Ce4NS3Cl3 [Cmc21, No. 36]
functional: DFT (r2SCAN)
magnetization M: 0.18 μB/atom

NiNbAs2 [Pnma, No. 62]
functional: DFT (r2SCAN)
bulk modulus B: 159 GPa

La2Ni2Al [C2/c]
functional: DFT (r2SCAN)
intraband plasma frequency: 2.61 eV
root mean square (RMS) electron velocity on the Fermi surface: 2.75 ×10⁵ m/s
λ × ρ_0: 21.3 ×10⁻¹⁶ Ω m²
minimum plasma energy ħω_p: 2.50 eV
largest principal plasma frequency: 2.76 eV
product of resistivity and electron mean free path along the most favourable axis: 19.0 ×10⁻¹⁶ Ω m²

CuRhFe [P4/nmm, No. 129]
functional: DFT (r2SCAN)
shear modulus μ: 74.5 GPa
Young's modulus (Y): 198 GPa
lateral contraction ratio ν: 0.33
crystal density: 9.75 g/cc
bulk modulus: 192 GPa
A^U: 2.1

RuY2 [I4/mcm, No. 140]
functional: DFT (r2SCAN)
ρλ product along the least favorable axis: 21.1 ×10⁻¹⁶ Ω m²

CaSbCl6 [C2/m]
functional: r2SCAN+rVV10
hole effective mass m_h* at 4° from [100]: 6.0 m_e
m_h* (∥ b): 6.4 m_e
m* of holes at 4° from the normal to (001): 6.5 m_e

Ga3Zr6C2N [C2/m, No. 12]
functional: DFT (r2SCAN)
Zr 4d orbital occupancy per atom: 2.8
centroid of the occupied Zr 4d PDOS (E_F = 0): -2.79 eV
Ga 4s orbital occupancy per atom: 1.2
centroid of the occupied Ga 4s PDOS (E_F = 0): -6.15 eV
Ga 4p orbital occupancy per atom: 2.2
centroid of the occupied Ga 4p PDOS (E_F = 0): -2.22 eV

Cr2BiNaO8 [I-4m2, No. 119]
functional: DFT (r2SCAN)
m_e* (∥ ab): 3.7 m_e
electron mass parallel to the c-axis: 0.67 m_e